Calculated properties

aluminum niobate (AlNbO4) [Cmmm, orthorhombic], uniaxial [100] strain of -1.5% | SCAN | elastic strain energy: 4.856 meV/atom | σ_uniaxial (tensile > 0): -9.579 GPa
Hf5Au [P4/mmm, tetragonal] | DFT (r2SCAN) (remark: without LO-TO splitting) | ω_max(Γ): 148 1/cm
HfZr2CN2 [Immm, orthorhombic] | DFT (r2SCAN) | ΔEf: -1.71 eV per atom
khatyrkite (Al2Cu) | DFT (r2SCAN) | ΔEf: -0.16 eV per atom [experiment: formation enthalpy = -9.75 kcal/mol (298 K)]
SrPtGe2Si [I4mm] | DFT (r2SCAN) | ΔEf: -0.66 eV per atom
Ag2Te2Se [C2/m, monoclinic], sheared by +3.6% between the [100] and [010] axes | hybrid DFT (HSE06) | lowest optical-branch frequency at the BZ center (negative for an imaginary mode): 38.03 1/cm
K2MgGeSe3S [Cm, monoclinic] | MS-B86bl | calculated energy gap: 2.60 eV
NiGaO3 [P6_3/mmc, hexagonal], -0.5% biaxial strain parallel to (11-20) | SevenNet-0 (machine-learned potential) | elastic strain energy: 0.196 meV/atom | average in-plane stress (tensile positive): -0.491 GPa
IrNiSn4 [P4/mmm, tetragonal], in the unit cell of CoNiSn4 | r2SCAN+rVV10 | electronic density of states near the Fermi level (within about 0.2 eV): 0.243 states/eV per atom
NaAu3HfTe4 [P-43m] | DFT (r2SCAN) | harmonic average of the effective mass of holes over crystal directions: 0.329 m_e
LiTaIrGa [F-43m, cubic] | PET-OMat-S (machine-learned potential) | ΔEf: -0.59 eV per atom
Sn3Ge3S2Se2Te2 [Cm, monoclinic] | optB88-vdW | average volume per atom: 27.5 Å³ per atom
HfSn2S2Se4 [P3m1] | r2SCAN+rVV10 | ΔEf: -0.86 eV per atom
CoRhFeGa [Pmmm, orthorhombic] | r2SCAN+SOC | electronic density of states near the Fermi level (within about 0.4 eV): 0.357 states/eV per atom | largest atomic spin magnetic moment: 3.201 μ_B | maximum magnitude of the site-projected orbital moment: 0.050 μ_B
silicon carbide (SiC) [P4_2/mnm, tetragonal], uniaxial [100] strain of -1% | DFT (r2SCAN) | lowest optical-branch frequency at the BZ center (negative for an imaginary mode): 154.0 1/cm | κl,avg (300 K): 427.3 W/(m K) | in-plane (⊥ c) lattice thermal conductivity at 300 K: 363.4 W/(m K) | c-axis κ_lat at 300 K: 555.2 W/(m K) | isotropic average of the lattice thermal conductivity tensor at 300 K in the absence of isotopic disorder: 467.2 W/(m K) [experiment: unstrained SiC (4H, P63mc): thermal conductivity = 4.9 W/(cm K) (298 K, high purity); unstrained SiC (6H, P63mc): thermal conductivity = 4.9 W/(cm K) (in the basal plane, 298 K), thermal conductivity = 273 W/(m K) (single crystal, along c, 300 K, semi-insulating)]
YScF6 [Fm-3m, cubic] | r2SCAN+D3(BJ)-ATM | calculated energy gap: 7.61 eV
SrMgPCl [P3m1, trigonal] | DFT (r2SCAN) (remark: without LO-TO splitting) | ω_max(Γ): 307 1/cm
TiRuNiZn [Pmmm, orthorhombic], in the unit cell of ScRuNiZn | vdW-DF | magnetic moment per atom: 0.00 μ_B/atom
ordered Mg0.75Cd0.25O [C2/m, monoclinic] | HSE06+BSE | BSE refractive index at 589 nm: 1.952
Yb4Sb2O [I4/mmm], on the lattice of Eu4Sb2O | DFT (PBEsol) | lowest optical-branch frequency at the BZ center (negative for an imaginary mode): -50.08 1/cm
HfRhPt [Imm2, orthorhombic], in the unit cell of TaRhPt | PBEsol+DMFT | calculated energy gap: 0.00 eV
NiAs-type barium oxide [P6_3/mmc, hexagonal], +2.4% axial strain along [1-100] at fixed cross-section | DFT (PBEsol) | calculated smallest direct gap: 2.429 eV [experiment: unstrained BaO (NaCl type, Fm-3m): smallest direct gap = 3.98 eV (single crystal, 2 K, direct gap at X point)]
sodium arsenide (Na3As) [Pm-3m, cubic] | DFT (PBEsol) | lowest optical-branch frequency at the BZ center (negative for an imaginary mode): 57.99 1/cm
MgVGe [P4/nmm, tetragonal] | DFT (PBEsol) | lowest optical-branch frequency at the BZ center (negative for an imaginary mode): 128.2 1/cm | phonon-induced electrical resistivity parallel to the basal plane at 300 K: 27.69 μΩ cm | ρph(300 K) along c: 341.3 μΩ cm | electron-phonon coupling constant λ: 0.363 | electron mean free path (EMFP) at 300 K: 4.959 nm